r2SCAN gives the As<sub>Si</sub>–V<sub>O</sub> pair in alpha-quartz silicon(IV) oxide (total magnetization (μB): 1 for q = 0, 0 for q = -1) (remark: such values missed their lab check) an emission width at 0 K (hole capture at charge -1) of 0.60 eV.

HISS gives S on Si's site next to interstitial Ni in diamond cubic Si (Fd-3m) (net spin 0 μB at charge +2 and 1 μB at charge +1) (remark: such values missed their lab check) an emission width at 0 K (electron capture at charge +2) of 0.07 eV and an emission width at 0 K (hole capture at charge +1) of 0.17 eV.

HSE06 predicts that W on Hf's site in monoclinic HfO2 (P21/c) (net spin 1 μB at charge +1 and 2 μB at charge 0) (remark: such values missed their lab check) has an emission width at 0 K (electron capture at charge +1) of 0.55 eV.

HISS predicts that Ir<sub>Si</sub> in 4H-carborundum (hexagonal Si site, spin moment 0 μB in charge state +1 and 1 μB in charge state 0) (remark: such values missed their lab check) has an emission width at 0 K (electron capture at charge +1) of 0.39 eV and an emission width at 0 K (hole capture at charge 0) of 0.39 eV.

r2SCAN gives the As<sub>N</sub>–V<sub>Ga</sub> pair in gallium mononitride (GaN) (total magnetization (μB): 0 for q = -1, 1 for q = -2) (remark: the same atoms are lower as another defect; one charge is never the lowest (negative U); such values missed their lab check) an emission width at 0 K (hole capture at charge -2) of 0.34 eV.

r2SCAN gives Fe on Al's site in alpha-Al2O3 (R-3c) (net spin 5 μB at charge 0 and 4 μB at charge -1) (remark: such values missed their lab check) an emission width at 0 K (electron capture at charge 0) of 0.71 eV and an emission width at 0 K (hole capture at charge -1) of 0.71 eV.

HSE06 gives Cu<sub>Hf</sub> in ordered Hf<sub>0.5</sub>Zr<sub>0.5</sub>O<sub>2</sub> (Pc) (total magnetization (μB): 1 for q = -2, 0 for q = -3) (remark: such values missed their lab check) an emission width at 0 K (electron capture at charge -2) of 0.44 eV.

HISS predicts that Rh on Si's site in beta-Si3N4 (P63/m) (net spin 3 μB at charge -2 and 2 μB at charge -3, in a metastable form at charge -3) (remark: one charge is never the lowest (negative U); such values missed their lab check) has an emission width at 0 K (hole capture at charge -3) of 0.49 eV.

HISS predicts that W<sub>Ga</sub> in gallium monophosphide (GaP) (total magnetization (μB): 2 for q = +1, 1 for q = 0) (remark: such values missed their lab check) has an emission width at 0 K (electron capture at charge +1) of 0.13 eV and an emission width at 0 K (hole capture at charge 0) of 0.13 eV.

HSE06 predicts that Ag on Ga's site in beta-Ga2O3 (C2/m) (on the Ga site with 6 O neighbours at a mean 2.00 Å, net spin 2 μB at charge 0 and 1 μB at charge -1) (remark: such values missed their lab check) has an emission width at 0 K (electron capture at charge 0) of 0.53 eV.

HISS gives a vacancy of In in zinc-blende InP (F-43m) (net spin 1 μB at charge 0 and 2 μB at charge -1, in a metastable form at charge 0) (remark: the same atoms are lower as another defect; may be a broken-symmetry spin state; the spin is unsure; such values missed their lab check) an emission width at 0 K (hole capture at charge -1) of 0.14 eV.

r2SCAN gives S<sub>Si</sub> in zinc blende Si<sub>0.5</sub>Ge<sub>0.5</sub> (F-43m) (ordered alloy, total magnetic moment 0 μB for q = +2 and 1 μB for q = +1) (remark: such values missed their lab check) an emission width at 0 K (electron capture at charge +2) of 0.07 eV and an emission width at 0 K (hole capture at charge +1) of 0.07 eV.

r2SCAN predicts that Mo<sub>Zr</sub> in m-zirconium(IV) oxide (total magnetization (μB): 0 for q = +2, 1 for q = +1) (remark: such values missed their lab check) has an emission width at 0 K (electron capture at charge +2) of 0.54 eV.

HISS gives C<sub>N</sub> in aluminium nitride (AlN) (total magnetization (μB): 1 for q = +4, 0 for q = +3) (remark: it has rearranged away from the named sites; one charge is never the lowest (negative U); an unsure charge correction; such values missed their lab check) an emission width at 0 K (electron capture at charge +4) of 0.58 eV.

DD-r²SCAN predicts that V<sub>In</sub> in indium gallium zinc oxide (InGaZnO<sub>4</sub>) (P2/m) (ordered cation arrangement, at the In site with 6 O nearest neighbours, mean distance 2.19 Å, net magnetization 2 μB in charge state -1 and 1 μB in charge state -2) (remark: one charge is never the lowest (negative U); such values missed their lab check) has an emission width at 0 K (electron capture at charge -1) of 0.52 eV and an emission width at 0 K (hole capture at charge -2) of 0.48 eV.

r2SCAN gives the C<sub>Ge</sub>–H<sub>i</sub> pair in germanium (Ge) (spin state with total moment 1 μB for defect charge 0 and 0 μB for defect charge -1, metastable form of the defect at charge -1) (remark: such values missed their lab check) an emission width at 0 K (hole capture at charge -1) of 0.13 eV.